Computed values

## NaTl-type LiZn
PBE results
density of states within about 0.2 eV of the Fermi level: 0.316 states/eV per atom
mean Fermi velocity: 9.936 10⁵ m/s

## LiGeTaO5 (C2/c, #15), neutral Ta vacancy defect, 32-atom cell, from the pure elements
PBEsol results
defect formation energy: 19.26 eV

## ordered Sn0.5Ge0.5 (P2_1/m, #11), neutral Ge vacancy defect (next to 1 Ge and 3 Sn), 24-atom cell
r²SCAN results
density of states within about 0.4 eV of the Fermi level: 0.295 states/eV per atom

## WSn2 (P6_222, #180)
PBE results
energy of formation: 0.52 eV per atom